Computed values

Si-on-Hf substitutional defect near the amorphous HfO2/amorphous SiO2 heterointerface, at a depth of 0.3 Å in amorphous HfO2 from interface 2, 7-fold coordinated by O | hybrid DFT (HSE06) (remark: one site in one model; a metastable level; involves a charge at which the stack's own anions bond to each other; not converged with the cell's size; this method missed its lab check) | Et − Ev (+2/+1), a-HfO2: 1.54 eV | E_CBM(a-HfO2) − ε(+2/+1): 4.02 eV | Et − Ev (+2/+1), a-SiO2: 2.01 eV | E_CBM(a-SiO2) − ε(+2/+1): 5.47 eV
Al-on-Hf substitutional defect near the amorphous HfO2/amorphous Al2O3 heterointerface, at a depth of 1.1 Å in amorphous HfO2 from interface 2, 6-fold coordinated by O | hybrid DFT (HSE06) (remark: one site in one model; a metastable level; this method missed its lab check) | Et − Ev (0/-1), a-HfO2: 1.06 eV | E_CBM(a-HfO2) − ε(0/-1): 4.49 eV | Et − Ev (0/-1), a-Al2O3: 0.81 eV | E_CBM(a-Al2O3) − ε(0/-1): 4.62 eV